Task: estimate the DFT (PBEsol) result for Na2Te [No. 225].
Answer: orientationally averaged effective hole mass (harmonic average) 0.617 mₑ, shear modulus (VRH average) 11.56 GPa, Young's modulus (Voigt–Reuss–Hill average) 29.12 GPa, elastic modulus C11 34.35 GPa and elastic modulus C12 13.13 GPa

Q: What does DFT (LDA) give for Fe2Nb2SbAs [No. 115]?
A: The orientationally averaged effective hole mass (harmonic average) is 0.983 mₑ and the E_mix (ref. NbFeSb and NbFeAs, both F-43m) is 33.86 meV per atom.

Q: What does DFT (PBEsol) give for Au3CsSe2 [No. 164]?
A: The orientationally averaged effective hole mass (harmonic average) is 0.408 mₑ, the shear modulus (VRH average) is 6.24 GPa, the Young's modulus (Voigt–Reuss–Hill average) is 16.16 GPa, the elastic modulus C11 is 27.63 GPa and the elastic modulus C12 is 11.06 GPa.

Task: estimate the PW91 result for zinc-blende BeSe [F-43m].
Answer: orientationally averaged effective hole mass (harmonic average) 0.360 mₑ

Q: What does DFT (r2SCAN) give for O3-NaCoO2 [R-3m] (+1% biaxial strain in the (0001) plane) (remark: doubtful)?
A: The orientationally averaged effective hole mass (harmonic average) is 4.172 mₑ.

Q: What does DFT (r2SCAN) give for NaNCO [No. 160] (pressure: 5 GPa)?
A: The orientationally averaged effective hole mass (harmonic average) is 1.963 mₑ.

Q: What does DFT (LDA) give for ZrGeC2 [R3m] (remark: doubtful)?
A: The orientationally averaged effective hole mass (harmonic average) is 0.679 mₑ.

Q: What does DFT (LDA) give for NaSbF6 [No. 225] (+3% strain along [111], no Poisson relaxation) (remark: doubtful)?
A: The orientationally averaged effective hole mass (harmonic average) is 4.500 mₑ.

Task: estimate the DFT (PBE) result for zincblende BP [No. 216] (pressure: 4 GPa).
Answer: orientationally averaged effective hole mass (harmonic average) 0.282 mₑ

Q: What does DFT (PBEsol) give for GaSrSiH [No. 156] ((0001)-plane biaxial strain: +1.2%) (remark: doubtful: the gap is so narrow that the bands may be inverted)?
A: The orientationally averaged effective hole mass (harmonic average) is 0.555 mₑ.

Q: What does WC give for zinc-blende AlP [F-43m]?
A: The orientationally averaged effective hole mass (harmonic average) is 0.344 mₑ.

Q: What does DFT (PBEsol) give for zincblende ZnS [No. 216] ((001)-plane biaxial strain: +1.5%)?
A: The orientationally averaged effective hole mass (harmonic average) is 0.351 mₑ, the E_strained − E_unstrained is 2.266 meV per atom and the ⟨σ∥⟩ (tension positive) is 1.337 GPa.
Measurements on unstrained ZnS (zincblende, F-43m) find a hole mass of 0.59 m_e (300 K).

Task: estimate the PBEsol+SOC result for AlBAs2 [P-4m2] (+1% biaxial strain in the (001) plane).
Answer: orientationally averaged effective hole mass (harmonic average) 0.210 mₑ

Task: estimate the PBE+D3(BJ) result for hexagonal K3Sb (remark: doubtful).
Answer: orientationally averaged effective hole mass (harmonic average) 1.368 mₑ

Task: estimate the DFT (PBEsol) result for omeiite (OsAs2).
Answer: orientationally averaged effective hole mass (harmonic average) 1.176 mₑ

Task: estimate the DFT (PBE) result for Cs4I3Cl [No. 229].
Answer: orientationally averaged effective hole mass (harmonic average) 0.876 mₑ, shear modulus (VRH average) 8.11 GPa, Young's modulus (Voigt–Reuss–Hill average) 20.67 GPa, Hill-averaged Poisson ratio 0.275, longitudinal sound speed in the polycrystalline material 2.444 km s⁻¹ and polycrystalline transverse sound velocity 1.361 km s⁻¹

Q: What does DFT (PBEsol) give for rock-salt CaS [Fm-3m] (-2% uniaxial strain along [001])?
A: The orientationally averaged effective hole mass (harmonic average) is 0.468 mₑ, the shear modulus (VRH average) is 43.37 GPa, the Young's modulus (Voigt–Reuss–Hill average) is 106.5 GPa, the E_strained − E_unstrained is 4.052 meV per atom and the applied uniaxial stress (σ > 0 for tension) is -3.003 GPa.

Task: estimate the DFT (LDA) result for CaO (pressure: 16 GPa).
Answer: orientationally averaged effective hole mass (harmonic average) 0.763 mₑ, shear modulus (VRH average) 107.6 GPa, Young's modulus (Voigt–Reuss–Hill average) 273.3 GPa, elastic modulus C11 418.0 GPa and elastic modulus C12 87.57 GPa
Experiment gives CaO (Fm-3m) at ambient pressure a Young's modulus of 181 GPa (polycrystal, 273 K) and a C12 of 60 GPa. Experiment gives CaO (lime, Fm-3m) at ambient pressure a shear modulus of 76.1 GPa (ultrasonic) and a C11 of 224 GPa (single crystal, 298 K).

Q: What does rev-vdW-DF2 give for Ge2STe [No. 160] ((0001)-plane biaxial strain: -0.5%)?
A: The orientationally averaged effective hole mass (harmonic average) is 0.224 mₑ, the shear modulus (VRH average) is 26.31 GPa, the Young's modulus (Voigt–Reuss–Hill average) is 64.71 GPa, the elastic modulus C11 is 102.4 GPa and the elastic modulus C12 is 28.25 GPa.

Task: estimate the DFT (PBE) result for ZnO.
Answer: orientationally averaged effective hole mass (harmonic average) 0.471 mₑ
When it is measured, the hole mass is 0.59 m_e (overall value).

Q: What does DFT (LDA) give for fluorite CdF2 [Fm-3m] (+0.8% biaxial strain in the (001) plane) (remark: doubtful)?
A: The orientationally averaged effective hole mass (harmonic average) is 2.717 mₑ.

Q: What does SCAN give for ZnBeS2 [No. 115]?
A: The orientationally averaged effective hole mass (harmonic average) is 0.458 mₑ.

Task: estimate the DFT (r2SCAN) result for cristobalite-type BAsO4 [I-4] (at 9 GPa) (remark: doubtful).
Answer: orientationally averaged effective hole mass (harmonic average) 2.802 mₑ

Task: estimate the DFT (PBEsol) result for cubic perovskite HgCsF3 [No. 221] (pressure: 10 GPa) (remark: doubtful).
Answer: orientationally averaged effective hole mass (harmonic average) 0.745 mₑ